Calculated properties

Ga_As defect near the Al$_2$O$_3$/In$_{0.5}$Ga$_{0.5}$As(001) interface with cation termination, 0.7 Å into the In0.5Ga0.5As from interface 2, the lower cation-terminated (001) face of In0.5Ga0.5As against Al2O3, at a site bonded to 2 Ga + 2 In | HISS (remark: one site in one model; one charge is only metastable; its depth differs with its charge; the same calculation in HSE06 missed its lab check) | energy of the -1/-2 transition level relative to the valence-band edge of In$_{0.5}$Ga$_{0.5}$As: 0.89 eV